Calculated properties

gas-phase reaction Al(N(CH3)2)2Cp → Al(N(CH3)2)2 + Cp / RPBE//PBE0-D3(BJ) (remark: not checked against measurements) / reaction enthalpy at 298 K 238.7 kJ/mol
gas-phase reaction ZnCl(iPr-amd) → ZnCl + iPr-amd, iPr-amd: N,N'-diisopropylacetamidinato / ωB97M-V//PBE0-D3(BJ) (remark: not checked against measurements; unsure, as CCSD(T) disagrees) / bond dissociation enthalpy at 298 K 367.7 kJ/mol / Gibbs energy of reaction at 298 K and 1 bar 316 kJ/mol / Gibbs energy of reaction at 500 K and 1 bar 279 kJ/mol / Gibbs energy of reaction at 700 K and 1 bar 241 kJ/mol
SiO2(101) (α-cristobalite, 4.9 single silanols/nm²), band of the antisymmetric Si-O stretch of O bonded to two Si (one mode per cell) at the reacting site after the step O-H* + SiH2I2 → O-SiH2I* + HI, cell area 1.6 nm² / rev-vdW-DF2 (remark: such values missed their lab check in r2SCAN+rVV10; the product may have lower forms) / harmonic wavenumber 1131 cm-1
α-Al2O3 in R-3c, C on O's site next to Ga on Al's site, charge -1, C1 symmetry, local vibrational mode: the only one / r2SCAN (remark: its lab check passed, but had no case like this) / isotope shift of the harmonic wavenumber (¹³C in place of ¹²C at the defect's C) -31.0 cm-1
otherwise Cl-covered Si(001)-2×1, reaction SiH3CH3(g) → SiH3* + CH3* (dissociative adsorption) at the two atoms of one dimer (bare Si and bare Si), 2.36 nm² cell / r2SCAN+rVV10 (remark: its k-points omit Γ, so the gap may be too wide) / highest occupied level of the slab (before the step, relative to vacuum) -6.06 eV / lowest unoccupied level of the slab (before the step, relative to vacuum) -4.90 eV
rhombohedral InGaZnO4 (R3m) with Sb substituting for 11.1% of the In (1.4×10²¹ dopants per cm³), non-SOC calculation, crystal with distinct Ga and Zn layers, ordered array of charge-neutral dopants, undoped lattice constants from r2SCAN / LAK on r2SCAN geometries (remark: not checked against measurements) / calculated mean energy of the impurity band in the gap (above the valence band edge) 1.63 eV / calculated bottom of the impurity band in the gap (above the valence band edge) 1.18 eV / calculated top of the impurity band in the gap (above the valence band edge) 1.73 eV / filling of the impurity band in the gap 100 % / share on Sb of the impurity band in the gap 32 % / share on Sb's neighbors of the impurity band in the gap 51 %
defect complex of an O vacancy and 2 N substituted for 2 adjoining O in the vicinity of the a-SiO2–a-InGaZnO4 interface (structural model 2), distance from interface 1 into the amorphous InGaZnO4: 3.2 Å / HISS (remark: one site in one model; a metastable level in HSE06; the glass itself may hold the carrier; the defect moves or rebonds away from this site; includes a wider rearrangement of the stack; an unsure charge correction; the same calculation in HSE06 missed its lab check) / transition level above valence band of amorphous InGaZnO4 (+4/+3) 3.19 eV
oxygen–yttrium neutral-atom pair in isolation, lowest electronic state found, head-on collision, vs. center-of-mass energy / scalar-relativistic ωB97M-V (remark: not checked against measurements) / distance of closest approach (at 1 eV) 1.321 Å / distance of closest approach (at 3 eV) 1.283 Å / distance of closest approach (at 10 eV) 1.188 Å / distance of closest approach (at 30 eV) 1.040 Å / distance of closest approach (at 100 eV) 0.840 Å / distance of closest approach (at 300 eV) 0.644 Å
Cl substituting for Co at the coincidence interface of Si-terminated CoSi2(111) with N-terminated WC-type TaN(0001), Γ = 1/0.86 atoms/nm², 7:12 interface supercell, twisted by 10.9°, TaN lattice strained -2.2% and -2.2% / PBEsol (remark: the same calculation in r2SCAN missed its lab check; an idealized interface, with no sites tried inside the TaN; a lower structure may exist; the clean interface may be only metastable; the conductor would break within itself first; the fracture surfaces are metastable) / Rice-Wang change in the work of separation per solute atom (negative if embrittling) (solute on the CoSi2 fracture surface) -2.03 eV
lithium–argon neutral-atom pair in isolation, collision treated classically, repulsive wall only, lowest state found, as a function of relative translational energy / scalar-relativistic LDA (remark: not checked against measurements) / momentum-transfer cross section (at 100 eV) 1.66 Å² / momentum-transfer cross section (at 300 eV) 0.731 Å² / momentum-transfer cross section (at 1000 eV) 0.272 Å² / momentum-transfer cross section (at 3000 eV) 0.0868 Å²
ScNi2Si2 in I4/mmm / LAK (remark: not checked against measurements) / Fermi surface area summed over both spins 33.5 Å⁻² / mean Fermi velocity 4.68 ×10⁵ m/s / density of states at the Fermi level 0.714 states/(eV atom)
non-crystalline In-Ga oxide of metal composition In:Ga = 1:5, nearest metal to an H on metal at an O vacancy holding one H (charge -1; with two electrons trapped on metals) / r2SCAN (remark: such values missed their lab check; a learned potential made the glass; some sites include a lasting rearrangement of the glass; most sites are probably less stable than at charge +1) / size of the quadrupole coupling C_Q of ⁷¹Ga (mean over 6 sites where that is Ga) 19.3 MHz / size of the quadrupole coupling C_Q of ⁷¹Ga (lowest of 6 sites where that is Ga) 8.5 MHz / size of the quadrupole coupling C_Q of ⁷¹Ga (highest of 6 sites where that is Ga) 30.7 MHz / scatter (1σ) of the size of the quadrupole coupling C_Q of ⁷¹Ga (over 6 sites where that is Ga) 7.3 MHz
amorphous mixed oxide of indium, gallium and zinc in the atomic proportions 1:3:6, O atom (neighbours Zn at 1.86 Å (which has 3 O), Zn at 1.90 Å (4 O), Zn at 1.94 Å (4 O); 2.72 Å from the defect) at an O vacancy holding one H (charge -1; as H on metal; the missing O was bonded to 1 In, 1 Ga and 1 Zn; nearest metals Ga at 2.1 Å, Zn at 2.3 Å, Zn at 3.1 Å, In at 3.4 Å and Zn at 3.5 Å) / r2SCAN (remark: such values missed their lab check; a learned potential made the glass; it may ionize in a larger cell; metals trap two of the electrons, and in HSE06 such forms are almost never as stable as charge +1) / quadrupole coupling C_Q of ¹⁷O 4.39 MHz / field-gradient asymmetry η 0.24
amorphous mixed oxide of indium, gallium and zinc in the atomic proportions 4:1:1, 12 Ga atoms, defect-free, melt-quenched sample 2 / r2SCAN (remark: not checked against measurements; a learned potential made the glass) / standard deviation over atoms of the initial-state Ga 1s shift 0.21 eV / lowest initial-state Ga 1s binding-energy shift (relative to their mean) -0.30 eV / highest initial-state Ga 1s binding-energy shift (relative to their mean) 0.36 eV
amorphous InGaZnO4, Ga atom (neighbours O at 1.82, 1.85, 1.89 and 1.95 Å; nearest metal Ga at 3.03 Å; 2.82 Å from the defect) at interstitial H (charge 0; as H on metal; nearest metals Zn at 1.7 Å, Ga at 2.2 Å, Zn at 2.8 Å, Ga at 2.8 Å and Ga at 3.0 Å) / HSE06 on r2SCAN geometries (remark: a learned potential made the glass; this method's Ga and In couplings were 30 to 70% too small in two measured radicals; the isotropic part lacks core polarization; this form is never the stable one in HSE06) / isotropic ⁶⁹Ga hyperfine coupling -44.9 MHz / principal ⁶⁹Ga hyperfine value (smallest in size) -43.0 MHz / principal ⁶⁹Ga hyperfine value (middle in size) -45.6 MHz / principal ⁶⁹Ga hyperfine value (largest in size) -46.1 MHz
surface step CNC(CH3)NCHO* + O* → CNC(CH3)NCO* + OH* on the (111) face of iridium / optB88-vdW//rev-vdW-DF2 (remark: the same calculation in rev-vdW-DF2 missed its lab check) / activation barrier from the separately adsorbed reactants 2.23 eV
F on O's site in amorphous Ga-Zn oxide (Ga:Zn = 5:1), at an O site originally bonded to Ga at 1.87 Å, Ga at 1.93 Å, Ga at 1.95 Å, Fermi level at the conduction band minimum, against ½F2 and ½O2 / HSE06 (remark: a learned potential made the glass; not checked against measurements; one site in one model) / formation energy (charge -1) 0.12 eV
reaction 3 Ir(EtCp)(cod)(g) + 5 SiH2I2(g) → Ir3Si5(s) + 3 cyclo[C(CHCH3)CHCHCHCH](g) + 3 CHCCCH(g) + 6 C2H2(g) + 31/2 H2(g) + 10 I(g), cod: 1,5-cyclooctadiene / RPBE//rev-vdW-DF2 (remark: this method missed its lab check, putting depositions too far uphill) / electronic reaction energy 39.96 eV / reaction free energy with each gas at 1 bar (200 °C) 17.16 eV / reaction free energy with each gas at 1 bar (300 °C) 13.10 eV / reaction free energy with each gas at 1 bar (400 °C) 9.00 eV
capture of a free electron by vapor-phase Te(SiH3)Cl with dissociation to TeCl⁻ + SiH3 / ωB97M-V//ωB97X-D3(BJ) (remark: not checked against measurements) / thermochemical threshold energy at 0 K 0.22 eV
wurtzite ZnO in P63mc, Pt on Zn's site, charge +1, spin 1/2, about Cs symmetry / DD-PBE0 on HSE06 geometries / net spin on all the O atoms 0.37 electrons / net spin on all the Pt atoms 0.60 electrons / net spin on all the Zn atoms 0.04 electrons
gas-phase ion-pair formation e⁻ + InCl3(PMe3) → InCl2(PMe3)⁺ + Cl⁻ + e⁻ / PBE0-D3(BJ)//ωB97X-D3(BJ) (remark: not checked against measurements) / thermochemical threshold energy at 0 K 6.76 eV
reaction Me-amd* → CH3NC(CH2)NCH3* + H* on Ru(10-11), Me-amd: N,N'-dimethylacetamidinate / rev-vdW-DF2 (remark: this method missed its lab check) / activation barrier from the adsorbed reactant 0.63 eV
gas-phase reaction AsH2(SiMe3) → AsH + SiHMe3 / ωB97M-V//PBE0-D3(BJ) (remark: not checked against measurements) / reaction enthalpy at 298 K 180.2 kJ/mol / Gibbs energy of reaction at 298 K and 1 bar 140 kJ/mol / Gibbs energy of reaction at 500 K and 1 bar 112 kJ/mol / Gibbs energy of reaction at 700 K and 1 bar 85 kJ/mol
rutile TiO2 with 1 In for Ti and 1 interstitial Li in 8 formula units, lowest arrangement found, stress-free, space group P1, the ideal rutile cell's axes a ≤ b / PBEsol (remark: not checked against measurements) / lattice constant a 4.652 Å / lattice constant b 4.790 Å / lattice constant c 2.961 Å / volume per formula unit 32.97 Å³ / largest deviation of a cell angle from 90° 2.1 degrees